DFT results

Q: What does CCSD(T)//PBE0-D3(BJ) give for the gas-phase reaction B(NMe2)2(OH) → B(NMe2)2 + OH (remark: not checked against measurements)?
A: The BDE at 298 K is 586.1 kJ/mol.

Q: What does ωB97M(2)//PBE0-D3(BJ) give for the gas-phase reaction HfBr3 → HfBr2 + Br (remark: not checked against measurements)?
A: The BDE at 298 K is 434.3 kJ/mol.

Task: estimate the CCSD(T)//PBE0-D3(BJ) result for the gas-phase reaction SiCpCl3 → SiCl3 + Cp (remark: not checked against measurements).
Answer: BDE at 298 K 321.0 kJ/mol

Task: estimate the r2SCAN-D4//PBE0-D3(BJ) result for the gas-phase reaction SiEt3 → SiEt2 + Et.
Answer: BDE at 298 K 255.3 kJ/mol

Q: What does ωB97M(2)//PBE0-D3(BJ) give for the gas-phase reaction W(OiPr)5 → W(OiPr)4 + OiPr (remark: not checked against measurements)?
A: The BDE at 298 K is 330.9 kJ/mol.

Q: What does ωB97M(2)//PBE0-D3(BJ) give for the gas-phase reaction TiCpF3 → TiCpF2 + F?
A: The BDE at 298 K is 517.2 kJ/mol.

Q: What does r2SCAN-D4//PBE0-D3(BJ) give for the gas-phase reaction V(vinyl)Cl3 → VCl3 + vinyl (remark: not checked against measurements)?
A: The BDE at 298 K is 220.7 kJ/mol.

Q: What does PBE0-D3(BJ) give for the gas-phase reaction Mo(C2Me2)(CO)5 → Mo(C2Me2)(CO)4 + CO (C2Me2: 2-butyne) (remark: this method missed its lab check)?
A: The BDE at 298 K is 95.8 kJ/mol and the ΔS_rxn at 298 K and 1 bar is 147 J/(mol K).

Task: estimate the r2SCAN-D4//PBE0-D3(BJ) result for the gas-phase reaction ScCl2(OH) → ScCl2 + OH (remark: not checked against measurements).
Answer: BDE at 298 K 527.2 kJ/mol

Q: What does r2SCAN-D4//PBE0-D3(BJ) give for the gas-phase reaction BH2Et → BH2 + Et (remark: not checked against measurements)?
A: The BDE at 298 K is 396.8 kJ/mol.

Task: estimate the r2SCAN-D4//PBE0-D3(BJ) result for the gas-phase reaction Cr(CO)5(PF3) → Cr(CO)4(PF3) + CO (remark: this method missed its lab check).
Answer: BDE at 298 K 194.8 kJ/mol

Q: What does ωB97M-V//PBE0-D3(BJ) give for the gas-phase reaction SnCl3 → SnCl2 + Cl?
A: The BDE at 298 K is 183.2 kJ/mol, the reaction free energy at 298 K and 1 bar is 147 kJ/mol, the reaction free energy at 500 K and 1 bar is 121 kJ/mol and the reaction free energy at 700 K and 1 bar is 95 kJ/mol.

Q: What does r2SCAN-D4//PBE0-D3(BJ) give for the gas-phase reaction TeH(SiMe3) → TeH + SiMe3 (remark: spin-orbit coupling is treated only roughly)?
A: The BDE at 298 K is 269.7 kJ/mol.

Q: What does ωB97M-V//PBE0-D3(BJ) give for the gas-phase reaction ZrCl(OMe)3 → Zr(OMe)3 + Cl (remark: not checked against measurements)?
A: The BDE at 298 K is 504.9 kJ/mol, the reaction free energy at 298 K and 1 bar is 460 kJ/mol, the reaction free energy at 500 K and 1 bar is 428 kJ/mol and the reaction free energy at 700 K and 1 bar is 396 kJ/mol.

Task: estimate the ωB97M(2)//PBE0-D3(BJ) result for the gas-phase reaction ScCl2(OMe) → ScCl2 + OMe (remark: not checked against measurements).
Answer: BDE at 298 K 490.7 kJ/mol

Q: What does ωB97M-V//PBE0-D3(BJ) give for the gas-phase reaction GeMe3(hmds) → GeMe3 + hmds (hmds: bis(trimethylsilyl)amido) (remark: not checked against measurements)?
A: The BDE at 298 K is 381.8 kJ/mol, the reaction free energy at 298 K and 1 bar is 314 kJ/mol, the reaction free energy at 500 K and 1 bar is 268 kJ/mol and the reaction free energy at 700 K and 1 bar is 223 kJ/mol.

Task: estimate the PBE0-D3(BJ) result for the gas-phase reaction SbCl2(hmds) → SbCl2 + hmds (hmds: bis(trimethylsilyl)amido) (remark: not checked against measurements).
Answer: BDE at 298 K 299.1 kJ/mol and ΔS_rxn at 298 K and 1 bar 220 J/(mol K)

Q: What does PBE0-D3(BJ) give for the gas-phase reaction Mo(EtCp)2H2 → Mo(EtCp)2H + H (remark: not checked against measurements)?
A: The BDE at 298 K is 268.4 kJ/mol and the ΔS_rxn at 298 K and 1 bar is 124 J/(mol K).

Task: estimate the r2SCAN-D4//PBE0-D3(BJ) result for the gas-phase reaction Mg(iPr-amd)2 → Mg(iPr-amd) + iPr-amd (iPr-amd: N,N'-diisopropylacetamidinato) (remark: not checked against measurements).
Answer: BDE at 298 K 419.0 kJ/mol

Task: estimate the r2SCAN-D4//PBE0-D3(BJ) result for the gas-phase reaction InBr3(thf) → InBr3 + THF (thf: tetrahydrofuran) (remark: this method missed its lab check).
Answer: BDE at 298 K 100.9 kJ/mol

Q: What does CCSD(T)//PBE0-D3(BJ) give for the gas-phase reaction P(OSiMe3)3 → P(OSiMe3)2 + OSiMe3 (remark: not checked against measurements)?
A: The BDE at 298 K is 462.2 kJ/mol.

Task: estimate the CCSD(T)//PBE0-D3(BJ) result for the gas-phase reaction Cr(CO)5(py) → Cr(CO)4(py) + CO (py: pyridine).
Answer: BDE at 298 K 151.4 kJ/mol

Q: What does ωB97M-V//PBE0-D3(BJ) give for the gas-phase reaction Zr(NH2)(NMe2)3 → Zr(NMe2)3 + NH2 (remark: not checked against measurements)?
A: The BDE at 298 K is 421.8 kJ/mol, the reaction free energy at 298 K and 1 bar is 380 kJ/mol, the reaction free energy at 500 K and 1 bar is 352 kJ/mol and the reaction free energy at 700 K and 1 bar is 323 kJ/mol.

Q: What does CCSD(T)//PBE0-D3(BJ) give for the gas-phase reaction WOCl4(NH3) → WOCl4 + NH3?
A: The BDE at 298 K is 95.6 kJ/mol.

Q: What does r2SCAN-D4//PBE0-D3(BJ) give for the gas-phase reaction MoCl5(OSiMe3) → MoCl5 + OSiMe3 (remark: not checked against measurements)?
A: The BDE at 298 K is 266.6 kJ/mol.

Q: What does PBE0-D3(BJ) give for the gas-phase reaction GeHBr3 → GeBr3 + H?
A: The BDE at 298 K is 297.6 kJ/mol and the ΔS_rxn at 298 K and 1 bar is 121 J/(mol K).

Task: estimate the CCSD(T)//PBE0-D3(BJ) result for the gas-phase reaction SnCl3(StBu) → SnCl3 + StBu (remark: not checked against measurements).
Answer: BDE at 298 K 280.7 kJ/mol

Task: estimate the CCSD(T)//PBE0-D3(BJ) result for the gas-phase reaction NbCl5(PH3) → NbCl5 + PH3 (remark: not checked against measurements).
Answer: BDE at 298 K 57.4 kJ/mol

Task: estimate the ωB97M(2)//PBE0-D3(BJ) result for the gas-phase reaction Ag(hfac)(PH3) → Ag(hfac) + PH3 (hfac: hexafluoroacetylacetonato) (remark: not checked against measurements).
Answer: BDE at 298 K 123.7 kJ/mol

Q: What does ωB97M-V//PBE0-D3(BJ) give for the gas-phase reaction Lu(OEt)3 → Lu(OEt)2 + OEt (remark: not checked against measurements)?
A: The BDE at 298 K is 443.3 kJ/mol, the reaction free energy at 298 K and 1 bar is 398 kJ/mol, the reaction free energy at 500 K and 1 bar is 364 kJ/mol and the reaction free energy at 700 K and 1 bar is 330 kJ/mol.

Q: What does ωB97M(2)//PBE0-D3(BJ) give for the gas-phase reaction BH(NMe2)2 → BH(NMe2) + NMe2 (remark: not checked against measurements)?
A: The BDE at 298 K is 474.5 kJ/mol.

Q: What does PBE0-D3(BJ) give for the gas-phase reaction PtI2 → PtI + I (remark: not checked against measurements; spin-orbit coupling is treated only roughly)?
A: The BDE at 298 K is 245.4 kJ/mol and the ΔS_rxn at 298 K and 1 bar is 137 J/(mol K).